LiYC in F-43m, cubic was studied in r2SCAN, where its mass density equals 3.916 g/cc, its mean nearest-neighbour distance equals 2.458 Å, its unit-cell parameter a equals 5.677 Å and its average distance from the Y site to its 4 nearest neighbors equals 2.458 Å. Within PBEsol, In4P3As in P3m1, trigonal is found to have a mean atomic volume of 26.1 Å³ per atom. Within SOGGA11, Ti3Rh2Pt in P4/mmm, tetragonal is found to have a calculated E_g of 0.00 eV. Within HSE06+D3(BJ), Sn3Se4Te2 in P-3m1, trigonal (under uniaxial strain of -0.8% in the [11-20] direction) is found to have a mean atomic volume of 26.2 Å³ per atom. Within MACE-MPA-0 (machine-learned potential), TlCdInI2Br4 in C2, monoclinic is found to have a transverse acoustic velocity v_T in polycrystalline form of 1.060 km/s and a Debye temperature (elastic) of 104.2 K. Within MACE-MPA-0 (machine-learned potential), BeCdZn2Te4 in R3m is found to have a Hill-averaged shear modulus G_H of 19.17 GPa, a Hill-averaged Young's modulus of 50.60 GPa, a stiffness matrix element C11 of 75.11 GPa, a stiffness matrix element C12 of 32.92 GPa, a stiffness matrix element C13 of 28.33 GPa and a stiffness matrix element C33 of 92.32 GPa. MnNi3S4 in P-43m, cubic (-2.25% (110) biaxial strain, out-of-plane dimension fixed) was studied in LAK, where its DOS near E_F (about ±0.2 eV) equals 0.600 states/eV per atom. Within HSE06, CdZn3Se3Te in Cm, monoclinic (+3% strain along [001], no Poisson relaxation) is found to have a mean nearest-neighbour distance of 2.556 Å, a shortest Te–neighbor distance in the first coordination shell of 2.635 Å and a first-shell Te bond distance (max.) of 2.764 Å.